DFT results

With r2SCAN, we obtain for a Ga atom (bonded to 4 O; 3.71 Å from the defect) at an O vacancy holding one H (charge -1; as H on metal; the missing O was bonded to 3 Ga; nearest metals Ga at 1.3 Å, Ga at 2.0 Å, Ga at 2.4 Å, Ga at 3.0 Å and Ga at 3.5 Å) in a-GaZnO (Ga:Zn = 5:1) (remark: such values missed their lab check; a learned potential made the glass; metals trap two of the electrons, and in HSE06 such forms are almost never as stable as charge +1) a quadrupole coupling C_Q of ⁷¹Ga of 26.7 MHz and a field-gradient asymmetry η of 0.12. Calculations on a Ga atom (bonded to 4 O; 3.46 Å from the defect) at an O vacancy (charge +2; the missing O was bonded to 2 In and 1 Zn; nearest metals In at 2.2 Å, Zn at 2.5 Å, Ga at 2.9 Å, In at 3.4 Å and Zn at 3.5 Å) in amorphous InGaZnO4 (cooled at 3 K/ps) with HSE06 on r2SCAN geometries (remark: such values missed their lab check; a learned potential made the glass) yield a quadrupole coupling C_Q of ⁷¹Ga of -18.0 MHz. With LAK on r2SCAN geometries, we obtain for a Ga atom (bonded to 5 O at 1.86 to 2.21 Å) in amorphous In-Ga-Zn oxide (In:Ga:Zn = 1:3:2) (defect-free, quenched sample 3) (remark: such values missed their lab check; a learned potential made the glass) a quadrupole coupling C_Q of ⁷¹Ga of 13.8 MHz. Calculations on a Ga atom (bonded to 5 O; 3.87 Å from the defect) at interstitial H (charge +1; as a hydroxyl; nearest metals Ga at 2.3 Å, Ga at 2.5 Å, Zn at 2.6 Å, In at 2.7 Å and Zn at 3.2 Å) in a-InGaZnO (In:Ga:Zn = 2:2:1) with r2SCAN (remark: such values missed their lab check; a learned potential made the glass) yield a quadrupole coupling C_Q of ⁷¹Ga of -20.3 MHz and a field-gradient asymmetry η of 0.53. With r2SCAN, we obtain for a Ga atom (bonded to 4 O; 3.62 Å from the defect) at an O vacancy (charge +2; the missing O was bonded to 2 Ga and 2 Zn; nearest metals Ga at 2.1 Å, Zn at 2.4 Å, Zn at 2.8 Å, Ga at 3.0 Å and Zn at 3.4 Å) in amorphous Ga-Zn oxide (Ga:Zn = 1:2) (remark: such values missed their lab check; a learned potential made the glass; includes a lasting rearrangement of the glass) a quadrupole coupling C_Q of ⁷¹Ga of 22.2 MHz and a field-gradient asymmetry η of 0.19. With HSE06 on r2SCAN geometries, we obtain for a Ga atom (bonded to 4 O; 3.47 Å from the defect) at interstitial H (charge +1; as a hydroxyl; nearest metals Ga at 2.3 Å, Ga at 2.6 Å, Ga at 2.7 Å, Ga at 2.8 Å and Ga at 2.9 Å) in amorphous form of Ga2O3 (remark: such values missed their lab check; a learned potential made the glass; includes a lasting rearrangement of the glass) a quadrupole coupling C_Q of ⁷¹Ga of -17.8 MHz. Calculations on a Ga atom (bonded to 5 O; 3.74 Å from the defect) at interstitial H (charge -1; as a hydroxyl; nearest metals Zn at 2.5 Å, Ga at 2.5 Å, In at 2.7 Å, In at 2.8 Å and Ga at 3.0 Å) in amorphous In-Ga-Zn oxide (In:Ga:Zn = 3:2:1) with LAK on r2SCAN geometries (remark: such values missed their lab check; a learned potential made the glass; metals trap two of the electrons, and in HSE06 such forms are almost never as stable as charge +1) yield a quadrupole coupling C_Q of ⁷¹Ga of -12.8 MHz. Calculations on a Ga atom (with a share of the trapped electrons; neighbours O at 1.84, 1.94 and 2.07 Å; nearest metal Ga at 2.45 Å; 1.44 Å from the defect) at an O vacancy (charge 0; the missing O was bonded to 1 In and 2 Ga; nearest metals Ga at 1.4 Å, Ga at 1.6 Å, In at 2.6 Å, In at 3.8 Å and In at 3.9 Å) in amorphous In-Ga oxide (In:Ga = 1:1) with HSE06 on r2SCAN geometries (remark: such values missed their lab check; a learned potential made the glass) yield a quadrupole coupling C_Q of ⁷¹Ga of -40.2 MHz and a field-gradient asymmetry η of 0.58. With LAK on r2SCAN geometries, we obtain for a Ga atom (neighbours O at 1.82, 1.82, 1.85 and 1.90 Å; nearest metal Zn at 2.70 Å; 3.07 Å from the defect) at interstitial H (charge +1; as a hydroxyl; nearest metals Zn at 2.4 Å, Zn at 2.5 Å, Zn at 2.7 Å, Ga at 3.1 Å and Ga at 3.1 Å) in a-InGaZnO (In:Ga:Zn = 1:2:1) (remark: such values missed their lab check; a learned potential made the glass) a quadrupole coupling C_Q of ⁷¹Ga of -19.0 MHz and a field-gradient asymmetry η of 0.26. With r2SCAN, we obtain for a Ga atom (bonded to 5 O; to 4 O without the defect; 2.51 Å from the defect) at interstitial H (charge -1; as a hydroxyl; nearest metals Ga at 2.5 Å, In at 2.7 Å, Ga at 2.8 Å, In at 3.0 Å and Zn at 3.1 Å) in amorphous In-Ga-Zn oxide (In:Ga:Zn = 1:1:2) (remark: such values missed their lab check; a learned potential made the glass; the structure isn't a minimum in HSE06; metals trap two of the electrons, and in HSE06 such forms are almost never as stable as charge +1; includes a lasting rearrangement of the glass) a quadrupole coupling C_Q of ⁷¹Ga of -25.6 MHz and a field-gradient asymmetry η of 0.15. With r2SCAN with semicore states, we obtain for a Ga atom (bonded to 4 O at 1.80 to 1.94 Å) in a-GaZnO (Ga:Zn = 2:1) (defect-free, quenched sample 2) (remark: such values missed their lab check; a learned potential made the glass) a quadrupole coupling C_Q of ⁷¹Ga of -30.0 MHz. Calculations on a Ga atom (bonded to 6 O; 2.80 Å from the defect) at interstitial H (charge -1; as a hydroxyl; nearest metals Ga at 2.4 Å, Ga at 2.4 Å, Ga at 2.4 Å, Ga at 2.5 Å and Ga at 2.8 Å) in a-InGaZnO (In:Ga:Zn = 1:4:1) with HSE06 on r2SCAN geometries (remark: such values missed their lab check; a learned potential made the glass; it may ionize in a larger cell; metals trap two of the electrons, and in HSE06 such forms are almost never as stable as charge +1) yield a quadrupole coupling C_Q of ⁷¹Ga of -14.9 MHz. With HSE06 on r2SCAN geometries, we obtain for a Ga atom (bonded to 4 O; 3.61 Å from the defect) at an O vacancy holding one H (charge -1; as H on metal; the missing O was bonded to 2 Ga and 2 Zn; nearest metals Ga at 1.8 Å, Ga at 2.2 Å, Zn at 2.4 Å, Zn at 2.6 Å and Zn at 2.9 Å) in a-InGaZnO (In:Ga:Zn = 1:3:6) (remark: such values missed their lab check; a learned potential made the glass; metals trap two of the electrons, and in HSE06 such forms are almost never as stable as charge +1; the sign means little, as η is near 1) a quadrupole coupling C_Q of ⁷¹Ga of -9.7 MHz. With LAK on r2SCAN geometries, we obtain for a Ga atom (bonded to 4 O; 3.32 Å from the defect) at an O vacancy holding one H (charge +1; as H on metal; the missing O was bonded to 2 In and 1 Ga; nearest metals Ga at 1.6 Å, In at 2.2 Å, In at 2.6 Å, In at 3.2 Å and In at 3.6 Å) in a-InGaZnO (In:Ga:Zn = 3:1:1) (remark: such values missed their lab check; a learned potential made the glass; the sign means little, as η is near 1) a quadrupole coupling C_Q of ⁷¹Ga of -13.3 MHz. Calculations on a Ga atom (bonded to 5 O at 1.82 to 2.29 Å) in a-InGaO (In:Ga = 1:2) (defect-free, quenched sample 1) with r2SCAN with semicore states (remark: such values missed their lab check; a learned potential made the glass) yield a quadrupole coupling C_Q of ⁷¹Ga of 15.7 MHz.